{"compound": "BaSn2O2(OH)2", "space_group": "P2_1/m, #11", "system": "substitutional carbon on the oxygen site (C_O), 2e (0.79, 0.25, 0.71)", "method": "r²SCAN+rVV10 with HSE06 band edges", "transition level below conduction band (0/-2) [eV]": 0.23}
{"compound": "ferroelectric lithium metaniobate", "space_group": "R3c, #161", "system": "oxygen vacancy (V_O)", "method": "r²SCAN with HSE06 band edges", "remark": "further charges may be stable", "transition level below conduction band (+2/+1) [eV]": 0.83}
{"compound": "yttrium oxytelluride", "space_group": "I4/mmm, #139", "system": "yttrium interstitial (Y_i)", "method": "r²SCAN with HSE06 band edges", "remark": "further charges may be stable", "transition level below conduction band (+2/+1) [eV]": 0.19}
{"compound": "Na3SbO3", "space_group": "I-43m, #217", "system": "substitutional cerium on the sodium site (Ce_Na)", "method": "r²SCAN with HSE06 band edges", "transition level below conduction band (-1/-2) [eV]": 0.13}
{"compound": "KHfS2F", "space_group": "P2_1/m, #11", "system": "substitutional vanadium on the hafnium site", "method": "r²SCAN with HSE06 band edges", "transition level below conduction band (-1/-2) [eV]": 0.08}
{"compound": "Hf3O3N2", "space_group": "Cm, #8", "system": "oxygen vacancy (V_O), 2a site at (0.91, 0, 0.82)", "method": "r²SCAN with HSE06 band edges", "transition level below conduction band (-1/-2) [eV]": 0.36}
{"compound": "Ca2VO4Cl", "space_group": "Pbcm, #57", "system": "substitutional lanthanum on the calcium site (La_Ca), Wyckoff position 4d (0.36, 0.53, 0.25)", "method": "r²SCAN with HSE06 band edges", "remark": "further charges may be stable", "transition level below conduction band (+1/0) [eV]": 0.91}
{"compound": "MgZnS2", "space_group": "P-4m2", "system": "interstitial S", "method": "r²SCAN with HSE06 band edges", "transition level below conduction band (0/-2) [eV]": 0.73}
{"compound": "Sr2VN3", "space_group": "C2/c, #15", "system": "hydrogen interstitial defect (H_i)", "method": "DD-RSH-CAM", "transition level below conduction band (+1/0) [eV]": 0.90, "transition level below conduction band (0/-1) [eV]": 0.38}
{"compound": "spinel zinc rhodate", "system": "zinc interstitial (Zn_i)", "method": "r²SCAN with HSE06 band edges", "transition level below conduction band (-1/-2) [eV]": 0.02}
{"compound": "K3NaTh2O6", "space_group": "C2/c, #15", "system": "thorium on the sodium site (Th_Na)", "method": "r²SCAN with HSE06 band edges", "transition level below conduction band (0/-1) [eV]": 0.08}
{"compound": "Nb2P4O15", "space_group": "P2_1, #4", "system": "substitutional molybdenum on the niobium site (Mo_Nb), 2a site at (0.22, 0.98, 0.9)", "method": "r²SCAN with HSE06 band edges", "remark": "Its formation energy is below zero at every Fermi level, so either the crystal takes up this defect in bulk, or a competing phase that would limit it isn't listed", "transition level below conduction band (0/-1) [eV]": 0.11}